DFT results

tetragonal (H3O)ReO4 (#76)
functional: r2SCAN+rVV10
volume per atom: 11.1 Å³ per atom

Pd3InH (Pm-3m)
functional: r2SCAN meta-GGA
volume per atom: 13.3 Å³ per atom